DFT results

At the DFT (PBEsol) level, a (110)-oriented surface of VAgAl$_2$ intermetallic (space group P4/mmm) (5.8 Å slab) shows an E$_{vac}$ − E$_F$ of 4.38 eV.

According to DFT (PBEsol), the neutral V$_\text{Ag}$ defect in a sheet of Ag$_2$RuBr$_6$ (silver ruthenium bromide) (36-atom simulation cell) has an E$_{vac}$ − E$_F$ of 6.01 eV.

According to rev-vdW-DF2, a (10$\bar{1}$1)-oriented film of W$_3$Te$_4$ (tungsten telluride) (ca. 14 Å thick) has an E$_{vac}$ − E$_F$ of 4.80 eV.

According to DFT (PBEsol), a (010)-oriented surface of BaIn$_4$Sb$_2$ (barium indium antimonide) (space group C2/m) (7.6 Å slab) has an E$_{vac}$ − E$_F$ of 3.73 eV.

According to DFT (PBEsol), a (100)-oriented film of SrMgAg intermetallic (thickness t ≈ 8 Å (ordered-cell indices)) has an E$_{vac}$ − E$_F$ of 3.40 eV.

At the DFT (PBEsol) level, the (110) surface of La2IrPd (space group P4/mmm) (7.6 Å film) shows an E$_{vac}$ − E$_F$ of 3.03 eV.

According to r2SCAN meta-GGA, a (101)-oriented surface of Y$_5$Sn$_3$ intermetallic (space group I4/mcm) (8.1 Å slab) has an E$_{vac}$ − E$_F$ of 3.35 eV.

At the HSE06 hybrid DFT level, a (101)-oriented surface of Ca$_5$Pd$_4$Ag intermetallic (space group P4/mmm) (13.7 Å slab) shows an E$_{vac}$ − E$_F$ of 3.33 eV.

At the DFT (PBEsol) level, a (001)-oriented surface of Ni2 Se1 Te2 (space group P$\bar{1}$) (5.0 Å slab) shows an E$_{vac}$ − E$_F$ of 4.83 eV.

At the PBEsol+D3(BJ) level, a (110)-oriented surface of NaO$_3$ (sodium oxide) (space group Imm2) (13.4 Å slab) shows an E$_{vac}$ − E$_F$ of 4.44 eV.

At the DFT (PBEsol) level, the (10-10) surface of Sc3ZnGa3Ge2 (space group P-62m) (5.9 Å film) (remark: doubtful) shows an E$_{vac}$ − E$_F$ of 3.46 eV.

At the DFT (PBEsol) level, the (110) surface of Fe3Ge (space group Fm-3m) (6.0 Å film) shows an E$_{vac}$ − E$_F$ of 4.78 eV.

According to r2SCAN meta-GGA, a (110)-oriented surface of ordered NbW$_{0.5}$Mo$_{0.5}$ (space group P4/mmm) (4.5 Å slab) has an E$_{vac}$ − E$_F$ of 4.46 eV.

According to rVV10, a free-standing 2D crystal of Hf1 S3 Se1 Ta1 (space group Pm) (1-layer) (remark: doubtful) has an E$_{vac}$ − E$_F$ of 5.27 eV.

According to optPBE-vdW, a (10$\bar{1}$0)-oriented surface of Y$_3$PtIn$_3$Sn$_2$ intermetallic (space group P$\bar{6}$2m) (13.0 Å slab) has an E$_{vac}$ − E$_F$ of 3.67 eV.

According to r2SCAN meta-GGA, a (010) film of Al2Cu (about 8 Å thick ({110} on the underlying cubic axes), with Ni for the outermost Cu) has an E$_{vac}$ − E$_F$ of 4.05 eV.